Calculated properties

When the point defect W_Mo in CsVMo2O8 (P-3) (sublattice concentration 1/6) is calculated with PBEsol+DMFT, the maximum long-time d-shell magnetic moment in the paramagnetic phase is 1.871 μ_B and the maximum instantaneous local moment of a d shell is 2.124 μ_B.

We ran r²SCAN on the point defect O_F (site 3 of 4) in NaVF4 (P21/c) (sublattice concentration 1/32) and found that its substitution energy is 0.97 eV.

When the neutral point defect V_Y (13-fold site) in Y6RhIn2 (P-62m) (supercell of 27 atoms) is calculated with HSE, the DOS within ~0.4 eV of EF is 0.946 states/eV per atom.

When the (100) RbLi2F3 surface (Immm) (slab thickness = 7.7 Å) is calculated with HISS, the IP is 9.17 eV.